Task: estimate the DFT-PBE result for Co2IrNiAs2 (P-62m) (+2% biaxial strain in the (0001) plane).
Answer: volume 13 Å³/atom

Task: estimate the DFT (r2SCAN) result for hexagonal Y3TiO6 (P-62m, No. 189) (biaxial ε∥ = +2%, (0001) plane).
Answer: volume 18 Å³/atom